interstitial-type H defect near the boundary of non-crystalline HfO2 on non-crystalline Al2O3, 1.9 Å into the amorphous Al2O3 from interface 2, bonded to 1 O at charge +1, bonded to 2 Hf at charge -1 by DFT (r2SCAN) (remark: one site in one model; a metastable level in HSE06; the H stays a proton, with its electrons on the stack's own atoms; the same calculation in HSE06 missed its lab check) => thermodynamic transition level ε(+1/0) relative to the valence band maximum of amorphous HfO2 3.64 eV
oxygen vacancy near the a-HfO2/a-SiO2 interface, 0.3 Å into the amorphous HfO2 from interface 1 by TASK (remark: one site in one model; a lower structure may be missing; the same calculation in HSE06 missed its lab check) => thermodynamic transition level ε(+2/0) relative to the valence band maximum of amorphous HfO2 2.87 eV